{"formula": "initially clean Rh(100) after adsorption of 10.5 S atoms per nm²", "case": "in-plane supercell area: 1.15 nm2", "xc": "rev-vdW-DF2//r²SCAN+rVV10", "remark": "a rebuilt layer, which a real surface needn't reach; r2SCAN+rVV10 missed its lab check on level shifts; r2SCAN+rVV10's magnetism here may be an artefact", "work function [eV]": 5.42, "change in work function from the unmodified surface [eV]": 0.05}
{"formula": "wurtzite ZnO", "sg": "P63mc", "case": "Ga on Zn's site next to N on O's site, charge +1, spin 1/2, about Cs symmetry, nucleus: Zn with 3 O at 1.93 to 1.94 Å and 1 N at 2.15 Å, 2.15 Å from the atom with the most spin", "xc": "PBEsol on HSE06 geometries", "quadrupole coupling eQVzz/h of ⁶⁷Zn [MHz]": 27.2, "net spin on the atom (in its Voronoi cell) [electrons]": 0.052}
{"formula": "reaction 2 Ni(iPr-amd)2(g) + 7/2 [AlCl3]2(g) + 13/2 H2(g) → Ni2Al3(s) + 4 Al(iPr-amd)Cl2(g) + 13 HCl(g)", "case": "iPr-amd: N,N'-diisopropylacetamidinate", "xc": "ωB97M-V with measured sublimation enthalpies and rev-vdW-DF2's formation energy of the solid", "remark": "this method missed its lab check", "reaction enthalpy at 298 K [eV]": 4.67}
{"formula": "Si₂H₆ adsorbed on the N(CH₃)₂-precovered Si-terminated NbSi₂(101̄2) surface (3.9 N(CH₃)₂/nm²)", "case": "periodic surface cell of 1.53 square nanometres", "xc": "RPBE//rev-vdW-DF2", "remark": "the same calculation in rev-vdW-DF2 missed its lab check on clean surfaces; the layer rearranges into a higher form than its reference, and a lower one may exist; an adsorbed state may be short-lived", "adsorption energy (negative if bound) [eV]": 1.01}
{"formula": "a rearranged form of bare β-Si3N4(0001), after replacing 2 N by 3 O at 4.0 places per nm²", "case": "1.50 nm² cell", "xc": "r²SCAN+rVV10", "remark": "a rebuilt layer, which a real surface needn't reach", "number of broken back bonds in the cell": 2}
{"formula": "La/V-codoped ZrO₂ in the antipolar Pbca phase, 9.38 cation% La and 9.38 cation% V", "case": "no applied stress, one SQS realization with cell contents Zr₂₆La₃V₃O₆₄", "xc": "HSE06 on r²SCAN+rVV10 geometries", "remark": "not checked against measurements; the polar phase is strongly distorted", "highest filled level relative to the polar Pca21 phase's (aligned at the anions) [eV]": 0.35, "lowest empty level relative to the polar Pca21 phase's (aligned at the anions) [eV]": -0.39}
{"formula": "S adsorbed on clean Ge(100)-p(2×2) with tilted dimers, 6.3 atoms/nm²", "case": "reaction 1/2 S2(g) → S(surface), in-plane supercell area: 1.28 nm2", "xc": "HSE06//r²SCAN+rVV10", "remark": "r2SCAN+rVV10 missed its lab check on metals; a rebuilt layer, which a real surface needn't reach", "mean reaction energy (from zero up to this coverage) [eV]": -1.68, "mean reaction energy (from 3.1 per nm² up to this coverage) [eV]": -1.76}
{"formula": "BP (F-43m) at 6.25% C occupancy of the P site (2.7×10²¹ C atoms per cm³)", "case": "neutral dopants on a regular lattice, r2SCAN cell of the dopant-free crystal, SOC off", "xc": "LAK on r²SCAN geometries", "remark": "not checked against measurements", "Fermi level below the valence band edge (undoped host with as many holes in jellium) [eV]": 0.554}
{"formula": "gallium antimonide (GaSb)", "sg": "#216", "case": "[110] compression with full transverse and shear relaxation", "xc": "r2SCAN", "transverse strain (perpendicular to the load and to [001], at 0.8% compressive strain) [%]": 0.0, "transverse strain (perpendicular to the load and to [001], at 2% compressive strain) [%]": 0.0, "transverse strain (perpendicular to the load and to [001], at 4% compressive strain) [%]": 0.1, "transverse strain (perpendicular to the load and to [001], at 6% compressive strain) [%]": 0.2, "transverse strain (perpendicular to the load and to [001], at 8% compressive strain) [%]": 0.4, "transverse strain (perpendicular to the load and to [001], at 10% compressive strain) [%]": 0.5}
{"formula": "amorphous mixed oxide of indium, gallium and zinc in the atomic proportions 3:2:1", "case": "O atom (neighbours Ga at 1.83 Å (which has 4 O), In at 2.10 Å (6 O), In at 2.13 Å (6 O); 2.52 Å from the defect) at interstitial H (charge -1; as H on metal; nearest metals Ga at 1.7 Å, Zn at 1.7 Å, Ga at 2.4 Å, In at 2.9 Å and In at 2.9 Å)", "xc": "LAK on r²SCAN geometries", "remark": "such values missed their lab check; a learned potential made the glass; usually not the lowest form at this charge", "quadrupole coupling C_Q of ¹⁷O [MHz]": 4.52, "field-gradient asymmetry η": 0.79}
{"formula": "vacant O site near the amorphous SiO₂/monolayer MoS₂ interface", "case": "8.0 Å into the amorphous SiO2 from interface 1, total charge 0, reaction: Si-Si + H2 → Si-H + H-Si", "xc": "HISS", "remark": "one path at one site in one model; may include a change elsewhere in the stack; not checked against measurements", "energy of the initial state relative to the neutral site alone and H2 in the gas [eV]": 0.25, "energy of the transition state relative to the neutral site alone and H2 in the gas [eV]": 2.49, "energy of the final state relative to the neutral site alone and H2 in the gas [eV]": -0.97}
{"formula": "amorphous In-Ga-Zn oxide (In:Ga:Zn = 2:1:3)", "case": "Ga atom (with a share of the trapped electrons; neighbours O at 1.88, 2.00, 2.08 and 2.13 Å; nearest metal In at 2.86 Å; 1.88 Å from the defect) at an O vacancy holding one H (charge -1; as H on metal; the missing O was bonded to 2 In and 1 Ga; nearest metals In at 1.9 Å, Ga at 1.9 Å, In at 2.4 Å, Zn at 2.6 Å and Zn at 3.3 Å)", "xc": "LAK ΔSCF on r²SCAN geometries", "remark": "not checked against measurements; a learned potential made the glass; it may ionize in a larger cell; metals trap two of the electrons, and in HSE06 such forms are almost never as stable as charge +1; without the cell's charged background, about 0.2 eV higher per unit of positive charge", "core-level Ga 2p binding-energy shift (relative to its element's mean in the defect-free film) [eV]": -0.62}
{"formula": "amorphous mixed oxide of indium, gallium and zinc in the atomic proportions 2:1:1", "case": "In atom (with a share of the trapped electrons; neighbours O at 2.13, 2.18, 2.23 and 2.28 Å; H at 2.10 Å; nearest metal In at 3.02 Å; 1.98 Å from the defect) at an O vacancy holding one H (charge -1; as H on metal; the missing O was bonded to 2 In and 1 Ga; nearest metals In at 2.0 Å, In at 2.1 Å, Ga at 2.1 Å, Zn at 2.7 Å and Zn at 3.2 Å)", "xc": "r2SCAN", "remark": "a learned potential made the glass; it may ionize in a larger cell; metals trap two of the electrons, and in HSE06 such forms are almost never as stable as charge +1", "gain of s electrons in the atom's sphere (relative to the same atom without the defect)": 0.06}
{"formula": "LaF₃ (0001) surface", "case": "ligand transfer F* + AlCl(CH3)2 → CH3* + AlFCl(CH3), which hands CH3 to a top La atom (originally bonded to 9 F; already with 1 CH3 in place of as many F), in-plane supercell area: 1.33 nm2", "xc": "ωB97M-V//r²SCAN+rVV10", "remark": "r2SCAN+rVV10 missed its lab check on barriers; a higher saddle may lie on the way; a lower path may exist", "activation barrier (from the adsorbed state) [eV]": 2.15, "transition-state energy (relative to the separated reactants) [eV]": 0.26, "reverse barrier (from the adsorbed products) [eV]": 0.52}
{"formula": "the gas-phase ligand exchange Al(CH3)2Cl + SiH2I2 → Al(CH3)2I + SiH2ClI", "xc": "ωB97M-V//ωB97X-D3(BJ)", "remark": "not checked against measurements", "reaction enthalpy at 298 K [kJ/mol]": -1.0, "Gibbs energy of reaction at 100 °C and 1 bar [kJ/mol]": -3.3, "Gibbs energy of reaction at 200 °C and 1 bar [kJ/mol]": -4.0, "Gibbs energy of reaction at 300 °C and 1 bar [kJ/mol]": -4.7, "Gibbs energy of reaction at 400 °C and 1 bar [kJ/mol]": -5.4}
{"formula": "regular Ge-Ge bond with added NH near the interface of nitrided GeO2 on Ge(001)", "case": "in the germanium, 1.1 Å away from interface 2", "xc": "HISS", "remark": "one site in one model; shallow levels aren't counted; a lower structure may be missing; the defect moves or rebonds away from this site", "stable charge across the gap of Ge [e]": 0.00}
{"formula": "the reaction Al(CH3)3* → Al(CH3)2* + CH3* on Mo(110) precovered with 5.3 Cl per nm²", "case": "1.12 nm² cell", "xc": "harmonic transition-state theory on r²SCAN+rVV10//rev-vdW-DF2", "remark": "the same calculation in rev-vdW-DF2 missed its lab check on clean surfaces' barriers; an adsorbed state may be short-lived; the layer rearranges into a higher form than its reference, and a lower one may exist; may be too fast, as any rise to the separated fragments isn't counted", "log10 of the forward rate constant in s⁻¹ (200 °C)": 10.2, "log10 of the forward rate constant in s⁻¹ (300 °C)": 10.8, "log10 of the forward rate constant in s⁻¹ (400 °C)": 11.3}
{"formula": "rock-salt lead(II) sulfide", "case": "tin-on-sulfur substitution (SnS)", "xc": "DD-RSH-CAM", "remark": "a further charge may be stable; a charge may not be stable; this method missed its lab check", "highest stable charge [e]": 4}
{"formula": "the reaction Ni(CH2CHCH2)2* → Ni(CH2CHCH2)* + CH2CHCH2* on Ni/Si-terminated NiSi(111) precovered with 2.6 N(CH3)2 per nm²", "case": "1.16 nm² cell", "xc": "harmonic transition-state theory on r²SCAN+rVV10//rev-vdW-DF2", "remark": "the same calculation in rev-vdW-DF2 missed its lab check on clean surfaces' barriers; the layer rearranges into a higher form than its reference, and a lower one may exist; no saddle was found on the path; may be too fast, as any rise to the separated fragments isn't counted", "log10 of the forward rate constant in s⁻¹ (200 °C)": 9.1, "log10 of the forward rate constant in s⁻¹ (300 °C)": 9.7, "log10 of the forward rate constant in s⁻¹ (400 °C)": 10.2}
{"formula": "the reaction Si2H6* → 2 SiH3* on Si-terminated TaSi2(10-12) precovered with 6.5 I per nm²", "case": "1.53 nm² cell", "xc": "r²SCAN+rVV10//rev-vdW-DF2", "remark": "the same calculation in rev-vdW-DF2 missed its lab check on clean surfaces' barriers; the surface itself rearranges; the layer rearranges into a higher form than its reference, and a lower one may exist; an adsorbed state may be short-lived; the search may have missed a lower arrangement of the layer; no saddle, and the path may rise further", "energy of the proposed path's top above the separately adsorbed products [eV]": 0.28}
{"formula": "a Ga dangling bond (backed by two As and one O) with added NH2 near the interface of Al2O3 on cation-terminated In0.5Ga0.5As(001)", "case": "0.3 Å into the In0.5Ga0.5As from interface 2, the lower cation-terminated (001) face of In0.5Ga0.5As against Al2O3", "xc": "HSE06", "remark": "one site in one model; shallow levels aren't counted; a lower structure may be missing; the passivant also bonds to other atoms", "stable charge across the gap of In0.5Ga0.5As [e]": 0.00}
{"formula": "Zr", "sg": "P63/mmc", "case": "Li migration by the vacancy mechanism, on Zr's site, paired with a vacancy of Zr", "xc": "PBEsol on r²SCAN geometries", "remark": "not checked against measurements", "migration barrier (within the (001) plane) [eV]": 0.54, "upper bound on the migration barrier (in all three dimensions) [eV]": 0.68, "top of the highest hop in which the guest moves (above the lowest guest-vacancy pair) [eV]": 0.54, "solute-vacancy binding energy (positive if they attract) [eV]": 0.06}
{"formula": "gaseous VCp(OH)⁻", "case": "quintet, anion of: (cyclopentadienyl)(hydroxo)vanadium", "xc": "ωB97X-D3(BJ)", "remark": "the ion is at best metastable", "shortest V-C distance (center to ligand) [Å]": 2.341, "longest V-C distance (center to ligand) [Å]": 2.354, "V-O distance [Å]": 1.916, "Cp-V-O angle [degrees]": 136}
{"formula": "wurtzite gallium(III) nitride", "case": "complex formed by a tin-on-gallium substitution and a cadmium-on-gallium substitution (SnGa–CdGa), minimum-energy configuration at every charge state", "xc": "HSE06", "remark": "not checked against measurements", "lowest principal value of the elastic dipole (positive if it expands the crystal) (charge +1, Fermi level at the valence band top) [eV]": 13.5, "middle principal value of the elastic dipole (positive if it expands the crystal) (charge +1, Fermi level at the valence band top) [eV]": 21.7, "highest principal value of the elastic dipole (positive if it expands the crystal) (charge +1, Fermi level at the valence band top) [eV]": 22.4}
{"formula": "single quintuple layer of Al₂SeTe₂ in the α-In₂Se₃ type with Se-Al-Te-Al-Te atomic sheets from the bottom", "case": "polar form = fourfold metal below, reversed form = fourfold metal above, evaluated at the polar form's lattice", "xc": "r2SCAN", "remark": "not checked against measurements", "valence band maximum relative to the vacuum above [eV]": -4.362, "conduction band minimum relative to the vacuum above [eV]": -3.061}
{"formula": "rearranged form of bare monoclinic HfO2(001), then modified (O replaced by S: 0.9 per nm²)", "case": "recoil ejection of HfS from the surface, kick along the outward normal to the group HfS as a whole with ligands that it shared with its neighbours, which has 5 Hf-O and 2 S-Hf bonds to the surface and whose Hf lies 0.88 Å below the highest atom, 1.06 nm² cell at 0 K", "xc": "r2SCAN", "mean Bader charge of the O bonded to it (before the kick) [e]": -1.28}
{"formula": "amorphous InGaZn₄O₇ with an amorphous Al₂O₃ overlayer", "case": "Zn atom (bonded to 3 O at 1.89 to 1.96 Å; 2.5 Å from the defect's centre; 3.1 Å into the amorphous InGaZn4O7 from the interface) at an O vacancy (charge +2; 2.2 Å into the amorphous InGaZn4O7 from the interface) in a stack", "xc": "PBEsol ΔSCF on HSE06 geometries", "remark": "atoms' shifts narrowly missed their lab check; one small model of the interface", "core-level Zn 2p binding-energy shift (relative to the same atom without the defect) [eV]": 1.21, "initial-state part of the Zn 2p shift (relative to the same atom without the defect) [eV]": 1.44, "final-state (screening) part of the Zn 2p shift (relative to the same atom without the defect) [eV]": -0.23}
{"formula": "(111) surface of silicon with one F atop every top-layer Si atom", "case": "etch step (*Si)3Si• + PF5(g) → (*Si)3SiF + PF4(g) (the dangling bond taking F from PF5), in-plane supercell area: 1.15 nm2", "xc": "HSE06-D3(BJ)//r²SCAN+rVV10 with a CCSD(T) cluster correction", "remark": "this method missed its lab check on barriers; a structure isn't fully relaxed; semilocal DFT tends to lower or remove radicals' barriers", "transition-state energy (relative to the separated reactants) [eV]": 1.08}
{"formula": "molybdenum monocarbide (MoC)", "sg": "#187", "case": "Sn dissolved, Δμi ≤ 0 and vacancy E_f ≥ 0 as the only bounds on the rich limits, no limits from other compounds", "xc": "RPBE on r²SCAN geometries", "remark": "not checked against measurements", "equilibrium activation energy of diffusion as an interstitial, from its most stable site (Mo-rich) [eV]": 9.00, "equilibrium activation energy of diffusion as an interstitial, from its most stable site (C-rich) [eV]": 9.37}
{"formula": "the transition state of the gas-phase ligand exchange Ga(C2H5)3 + SiCl(CH3)3 → Ga(C2H5)2Cl + Si(CH2CH3)(CH3)3", "case": "singlet path", "xc": "ωB97X-D3(BJ)", "Si-C distance (forming bond) [Å]": 2.46, "Si-C Mayer bond order (forming bond)": 0.37}
{"formula": "gaseous SnH3(hmds)", "case": "name: (bis(trimethylsilyl)amido)trihydridotin", "xc": "binary-encounter-Bethe (BEB) theory on G0W0 levels//ωB97X-D3(BJ)", "remark": "not checked against measurements", "electron-impact ionization rate coefficient (Maxwellian electrons, kT = 2 eV) [m³/s]": 8e-16, "electron-impact ionization rate coefficient (Maxwellian electrons, kT = 3 eV) [m³/s]": 6.9e-15, "electron-impact ionization rate coefficient (Maxwellian electrons, kT = 5 eV) [m³/s]": 4.7e-14, "electron-impact ionization rate coefficient (Maxwellian electrons, kT = 10 eV) [m³/s]": 2.4e-13}
{"formula": "pristine TiN(100)", "case": "C atom (in C2H5Zn; bonded to 3 H and C) of the adsorbed product of the step ZnEt2 → ZnEt* + Et*, adsorption density 0.86 nm⁻²", "xc": "RPBE ΔSCF on r²SCAN+rVV10 geometries", "remark": "its lab check passed, but had no case like this; the product may have lower forms", "core-level C 1s binding energy (from the Fermi level, calibrated to one measured line) [eV]": 285.38}